Simulation summary

Formula & Space group & System & Method & Result \\
\hline
ordered Ti$_{3}$In$_{0.5}$Ga$_{0.5}$ & Fm$\bar{3}$m & - & r2SCAN meta-GGA & volume 17 Å³/atom \\
Nb$_{4}$Fe$_{5}$Ni$_{2}$Si & C2/m & (1 1 $\bar{1}$) slab & r2SCAN meta-GGA & surface energy 2.6 J/m2 \\
VAsO$_{3}$ & Pnma & - & r2SCAN+U & formation energy -1.8 eV/atom \\
Ta$_{2}$Co$_{5}$Ir & P4/mmm & - & r2SCAN meta-GGA & energy above competing phases 26 meV/atom; states at Fermi level 0.48 per eV per atom \\
La$_{4}$CuAu$_{2}$As$_{8}$ & P1 & - & r2SCAN meta-GGA & formation energy -1.0 eV/atom \\
CaY$_{6}$ThC$_{10}$ & Pm & - & r2SCAN meta-GGA & density 5.19 g/cm³; energy above competing phases 32 meV/atom; cohesive energy 6.46 eV/atom; states at Fermi level 0.32 per eV per atom \\
La3Pd3Bi4 & I-43d & (110) surface & r2SCAN+rVV10 & surface energy 1.0 J/m2 \\
Mg$_{2}$RhGa & Fm$\bar{3}$m & (2 1 1) slab & r2SCAN+rVV10 & work function 3.7 eV \\
LaNiZn & P-62m & (20-21) surface, no spin & r2SCAN meta-GGA & surface energy 1.0 J/m2 \\
Al$_{3}$V$_{3}$O$_{8}$ & R$\bar{3}$m & - & r2SCAN meta-GGA & volume 10 Å³/atom \\
ZrMnFe & Imma & (1 2 1) slab & r2SCAN meta-GGA & surface energy 2.0 J/m2 \\
Zr7Ni8Sb8 & F-43m & - & r2SCAN meta-GGA & density 7.71 g/cm³; energy above competing phases 2 meV/atom; cohesive energy 4.96 eV/atom; states at Fermi level 0.48 per eV per atom \\